DFT results

formula; system; functional; remark; ΔBE(Ti 2p3/2) vs. the substrate peak [eV]
anatase TiO2(101) fluorinated to 5.2 terminal and 5.2 bridging F per nm²; "surface Ti atom (bonded to F and 4 O, and to O of the adsorbate; 1.8 Å below the adsorbate-free surface's top heavy atom) beside reacted MoO2Cl2 (turned into Cl2FMoO2 (with F from the slab, on F and Ti)), surface coverage 0.86 nm⁻²"; PBEsol ΔSCF on r2SCAN+rVV10 geometries; "its lab check passed, but had no case like this; other products may be lower; less sure, as electrons probably drifted into a level that the hole pulls down; less sure for a transition metal in a compound"; 0.26